{"formula": "ordered InBr0.5Cl0.5", "sg": "Pm", "xc": "DFT-r2SCAN", "Γ-point frequency of the computational cell's topmost phonon branch [1/cm]": 130.5, "alloy formation enthalpy from the Cmcm parent compounds InCl and InBr [meV per atom]": 6.892}
{"formula": "Fe2 Mg1 O3", "sg": "C2/m", "case": "external pressure of 1.5 GPa", "xc": "DFT-r2SCAN", "remark": "not the ground state", "Γ-point frequency of the computational cell's topmost phonon branch [1/cm]": 540.5, "largest single-site spin moment (m_max) [μ_B]": 3.489}